Simulation summary

| Formula | Space group | Case | Theory | Result |
|---|---|---|---|---|
| Mg2InN | Cmcm | - | LDA | average DOS within approximately ±0.2 eV of the Fermi level 0.163 states/eV per atom |
| tetragonal Ga2InAs3 | No. 119 | - | GFN1-xTB (tight binding) | lowest q = 0 optical phonon frequency ν_opt (minus sign if imaginary) 34.93 cm⁻¹ |
| rhombohedral germanium carbide | No. 166 | - | LDA | ρ 5.852 g/cc; mean nearest-neighbor separation 1.766 Å; a 3.199 Å; c 16.26 Å; Ge-site bond length averaged over the 3 nearest neighbours 1.982 Å |
| tetragonal Cd2SeTe | No. 115 | (001) in-plane biaxial strain of -2.4%, no out-of-plane cell relaxation | PBEsol | calculated Eg (direct) 0.460 eV |